Simulation summary

gaseous AsMe2(tBu), name: (tert-butyl)dimethylarsine | binary-encounter-Bethe (BEB) theory on Hartree-Fock orbitals with an ωB97M-V threshold (remark: this method missed its lab check) | peak total electron-impact ionization cross section 20.5 Å²
an extra O atom in amorphous Ta50N32O18, mean over cells, no tunneling | PBEsol + harmonic transition-state theory on rescaled r²SCAN geometries and vibrations (remark: not checked against measurements; the glass itself settled at a site, which makes this unsure; a most stable site has a host atom moved to another place, and a lower one may have been missed; the chain of hops may not join up in DFT; exchange with the host's own atoms wasn't searched, and may be easier; for H in metallic glasses such barriers are mostly above the measured ones; a learned potential made the glass; may be off by several orders of magnitude) | log10 of the diffusivity in m²/s (25 °C) -50.5 | log10 of the diffusivity in m²/s (100 °C) -41.6 | log10 of the diffusivity in m²/s (400 °C) -26.0
In-Ga-O in the amorphous phase (In:Ga at. ratio 1:5), O atom (bonded to 1 In and 2 Ga; 3.34 Å from the defect) at interstitial H (charge +1; as a hydroxyl; nearest metals Ga at 2.3 Å, In at 2.6 Å, Ga at 2.7 Å, In at 2.9 Å and In at 2.9 Å) | r²SCAN (remark: such values missed their lab check; a learned potential made the glass) | quadrupole coupling C_Q of ¹⁷O 5.94 MHz | field-gradient asymmetry η 0.33
Si2Ti (space group No. 70), isolated [001] nanowire with a diameter of 0.43 nm, made, crystal axes a, b, c in increasing length, each repeating unit containing 9 atoms as Ti3Si6, conduction along the wire length at 300 K | r²SCAN (remark: not checked against measurements; partly reconstructed from the ideal cut; magnetic here, unlike the bulk, perhaps spuriously; another spin state competes) | ballistic conductance (Fermi level shifted by -0.2 eV) 0.481 G₀ | ballistic conductance (Fermi level shifted by -0.1 eV) 0.177 G₀ | ballistic conductance (Fermi level shifted by +0.1 eV) 0.0816 G₀ | ballistic conductance (Fermi level shifted by +0.2 eV) 0.468 G₀